Simulation summary

Q: What does DFT-r2SCAN give for La6Pd2PtN in P21/c?
A: The field gradient Vzz (N) is 1.32 ×10²¹ V/m², the field gradient's asymmetry (N) is 0.55, the quadrupole coupling size (N) is 0.652 MHz and the highest NQR line (N) is 0.578 MHz.

Task: estimate the r²SCAN+rVV10 result for C12H14N4O6Zn in P-1.
Answer: field gradient Vzz (Zn) -4.26 ×10²¹ V/m², field gradient's asymmetry (Zn) 0.36, quadrupole coupling size (Zn) 12.6 MHz and highest NQR line (Zn) 3.68 MHz

Task: estimate the DFT-r2SCAN result for MnGaB in Cmmm.
Answer: field gradient Vzz (Mn) 2.84 ×10²¹ V/m², field gradient's asymmetry (Mn) 0.58, quadrupole coupling size (Mn) 22.6 MHz, highest NQR line (Mn) 6.42 MHz, field gradient Vzz (Ga) -5.97 ×10²¹ V/m² and field gradient's asymmetry (Ga) 0.11

Q: What does r²SCAN+rVV10 give for Gd2SiAt2 in P-3m1?
A: The field gradient Vzz (Gd) is 0.134 ×10²¹ V/m², the field gradient's asymmetry (Gd) is 0.83, the quadrupole coupling size (Gd) is 4.11 MHz, the highest NQR line (Gd) is 2.28 MHz, the field gradient Vzz (Si) is -0.018 ×10²¹ V/m² and the field gradient's asymmetry (Si) is 0.37.

Q: What does r²SCAN+rVV10 give for NaTlSr2Br6 in R3?
A: The field gradient Vzz (Na) is 0.088 ×10²¹ V/m², the field gradient's asymmetry (Na) is 0.00, the quadrupole coupling size (Na) is 0.221 MHz, the highest NQR line (Na) is 0.111 MHz, the field gradient Vzz (Tl) is 5.45 ×10²¹ V/m² and the field gradient's asymmetry (Tl) is 0.00.

Task: estimate the DFT-r2SCAN result for Hf2Rh3Sn in P-3m1.
Answer: field gradient Vzz (Hf) 8.89 ×10²¹ V/m², field gradient's asymmetry (Hf) 0.00, quadrupole coupling size (Hf) 725 MHz, highest NQR line (Hf) 155 MHz, field gradient Vzz (Sn) -2.84 ×10²¹ V/m² and field gradient's asymmetry (Sn) 0.00

Task: estimate the DFT-r2SCAN result for BaSr17 in C2/m.
Answer: field gradient Vzz (Ba) -4.06 ×10²¹ V/m², field gradient's asymmetry (Ba) 0.01, quadrupole coupling size (Ba) 23.2 MHz and highest NQR line (Ba) 11.6 MHz

Task: estimate the r²SCAN+rVV10 result for C10H8F6N8O in Cc.
Answer: field gradient Vzz (O) -14.2 ×10²¹ V/m², field gradient's asymmetry (O) 0.38, quadrupole coupling size (O) 8.81 MHz and highest NQR line (O) 2.57 MHz

Q: What does DFT-r2SCAN give for Na3Ca2OsO6 in C2/m?
A: The field gradient Vzz (Ca) is 2.80 ×10²¹ V/m², the field gradient's asymmetry (Ca) is 0.21, the quadrupole coupling size (Ca) is 2.76 MHz and the highest NQR line (Ca) is 0.589 MHz.

Task: estimate the r²SCAN+rVV10 result for C8H12N2O4S2Zn in P21.
Answer: field gradient Vzz (Zn) -2.26 ×10²¹ V/m², field gradient's asymmetry (Zn) 0.92, quadrupole coupling size (Zn) 6.66 MHz and highest NQR line (Zn) 1.78 MHz

Task: estimate the DFT-r2SCAN result for Sr5RhAu2 in C2/c.
Answer: field gradient Vzz (Rh) 2.09 ×10²¹ V/m² and field gradient's asymmetry (Rh) 0.94

Task: estimate the DFT-r2SCAN result for Ti3Ru2Au in P4/mmm.
Answer: field gradient Vzz (Ru) 2.21 ×10²¹ V/m², field gradient's asymmetry (Ru) 0.00, quadrupole coupling size (Ru) 24.5 MHz and highest NQR line (Ru) 7.36 MHz

Task: estimate the r²SCAN+rVV10 result for K2RuBr6 in C2/m.
Answer: field gradient Vzz (Ru) 19.5 ×10²¹ V/m², field gradient's asymmetry (Ru) 0.23, quadrupole coupling size (Ru) 217 MHz and highest NQR line (Ru) 64.3 MHz

Task: estimate the DFT-r2SCAN result for TaO(AsO4) in Pnma.
Answer: field gradient Vzz (Ta) 9.52 ×10²¹ V/m², field gradient's asymmetry (Ta) 0.54, quadrupole coupling size (Ta) 730 MHz, highest NQR line (Ta) 152 MHz, field gradient Vzz (As) 1.44 ×10²¹ V/m² and field gradient's asymmetry (As) 0.67

Q: What does r²SCAN+rVV10 give for Tl3La2MnS6 in C2/m?
A: The field gradient Vzz (La) is 7.23 ×10²¹ V/m², the field gradient's asymmetry (La) is 0.24, the quadrupole coupling size (La) is 36.0 MHz, the highest NQR line (La) is 7.67 MHz, the field gradient Vzz (Mn) is 1.54 ×10²¹ V/m² and the field gradient's asymmetry (Mn) is 0.35.

Q: What does DFT-r2SCAN give for VNi7Sb2As2 in I4/mmm?
A: The field gradient Vzz (V) is 2.98 ×10²¹ V/m², the field gradient's asymmetry (V) is 0.00, the quadrupole coupling size (V) is 3.75 MHz, the highest NQR line (V) is 0.803 MHz, the field gradient Vzz (Sb) is 4.68 ×10²¹ V/m² and the field gradient's asymmetry (Sb) is 0.00.

Task: estimate the DFT-r2SCAN result for Ti6PdPt in Pm-3.
Answer: field gradient Vzz (Ti) 4.74 ×10²¹ V/m², field gradient's asymmetry (Ti) 0.20, quadrupole coupling size (Ti) 28.3 MHz, highest NQR line (Ti) 6.04 MHz, field gradient Vzz (Pd) 0.52 ×10²¹ V/m² and field gradient's asymmetry (Pd) 0.41

Task: estimate the r²SCAN+U result for Ca2MoF8 in C2/m.
Answer: field gradient Vzz (Ca) 2.17 ×10²¹ V/m², field gradient's asymmetry (Ca) 0.26, quadrupole coupling size (Ca) 2.14 MHz, highest NQR line (Ca) 0.455 MHz, field gradient Vzz (Mo) -12.5 ×10²¹ V/m² and field gradient's asymmetry (Mo) 0.82

Q: What does DFT-r2SCAN give for Nb2MoIn in P4/mmm?
A: The field gradient Vzz (Nb) is -2.65 ×10²¹ V/m², the field gradient's asymmetry (Nb) is 0.00, the quadrupole coupling size (Nb) is 20.5 MHz, the highest NQR line (Nb) is 3.42 MHz, the field gradient Vzz (Mo) is 7.99 ×10²¹ V/m² and the field gradient's asymmetry (Mo) is 0.00.

Q: What does r²SCAN+U give for RbAlCrF6 in Imma?
A: The field gradient Vzz (Rb) is 2.13 ×10²¹ V/m², the field gradient's asymmetry (Rb) is 0.15, the quadrupole coupling size (Rb) is 6.89 MHz, the highest NQR line (Rb) is 3.46 MHz, the field gradient Vzz (Al) is 1.50 ×10²¹ V/m² and the field gradient's asymmetry (Al) is 0.04.

Q: What does DFT-r2SCAN give for Ti8FeNi3 in P4/mmm?
A: The field gradient Vzz (Fe) is -0.51 ×10²¹ V/m² and the field gradient's asymmetry (Fe) is 0.00.

Task: estimate the r²SCAN+rVV10 result for PaHTeS in R3m.
Answer: field gradient Vzz (Pa) 21.8 ×10²¹ V/m², field gradient's asymmetry (Pa) 0.00, field gradient Vzz (H) -0.54 ×10²¹ V/m², field gradient's asymmetry (H) 0.00, quadrupole coupling size (H) 0.038 MHz and highest NQR line (H) 0.028 MHz

Task: estimate the DFT-r2SCAN result for Y3Ir2PdIn3 in P-62m.
Answer: field gradient Vzz (In) 3.02 ×10²¹ V/m², field gradient's asymmetry (In) 0.09, quadrupole coupling size (In) 56.4 MHz and highest NQR line (In) 9.40 MHz

Task: estimate the DFT-r2SCAN result for CaRhSn in P4/nmm.
Answer: field gradient Vzz (Ca) -0.59 ×10²¹ V/m², field gradient's asymmetry (Ca) 0.00, quadrupole coupling size (Ca) 0.582 MHz, highest NQR line (Ca) 0.125 MHz, field gradient Vzz (Rh) -0.74 ×10²¹ V/m² and field gradient's asymmetry (Rh) 0.00

Q: What does r²SCAN+rVV10 give for Cs3K2AuSb2 in R-3m?
A: The field gradient Vzz (K) is 1.11 ×10²¹ V/m², the field gradient's asymmetry (K) is 0.00, the quadrupole coupling size (K) is 1.62 MHz, the highest NQR line (K) is 0.808 MHz, the field gradient Vzz (Sb) is 13.9 ×10²¹ V/m² and the field gradient's asymmetry (Sb) is 0.00.

Task: estimate the DFT-r2SCAN result for BaTa8O14 in Pbam.
Answer: field gradient Vzz (Ba) -5.36 ×10²¹ V/m², field gradient's asymmetry (Ba) 0.36, quadrupole coupling size (Ba) 30.6 MHz and highest NQR line (Ba) 15.6 MHz

Q: What does r²SCAN+rVV10 give for Cs6Au2I3Br in C2/m?
A: The field gradient Vzz (Br) is -0.79 ×10²¹ V/m², the field gradient's asymmetry (Br) is 0.01, the quadrupole coupling size (Br) is 5.89 MHz and the highest NQR line (Br) is 2.94 MHz.

Task: estimate the r²SCAN+rVV10 result for Cs2CaMgBi2 in P-4m2.
Answer: field gradient Vzz (Bi) -40.5 ×10²¹ V/m², field gradient's asymmetry (Bi) 0.61, quadrupole coupling size (Bi) 413 MHz and highest NQR line (Bi) 66.7 MHz

Q: What does r²SCAN+U give for Li4TiF7 in Imm2?
A: The field gradient Vzz (Ti) is 9.37 ×10²¹ V/m², the field gradient's asymmetry (Ti) is 0.15, the quadrupole coupling size (Ti) is 56.0 MHz and the highest NQR line (Ti) is 12.0 MHz.

Q: What does DFT-r2SCAN give for Fr2RbSiF7 in Cmmm?
A: The field gradient Vzz (Rb) is 1.15 ×10²¹ V/m², the field gradient's asymmetry (Rb) is 0.39, the quadrupole coupling size (Rb) is 3.72 MHz and the highest NQR line (Rb) is 1.91 MHz.

Task: estimate the DFT-r2SCAN result for In2(CN2)3 in R-3c.
Answer: field gradient Vzz (N) -1.88 ×10²¹ V/m², field gradient's asymmetry (N) 0.76, quadrupole coupling size (N) 0.929 MHz and highest NQR line (N) 0.873 MHz

Task: estimate the r²SCAN+U result for Mn4OF6 in P63mc.
Answer: field gradient Vzz (O) 0.31 ×10²¹ V/m², field gradient's asymmetry (O) 0.22, quadrupole coupling size (O) 0.193 MHz and highest NQR line (O) 0.057 MHz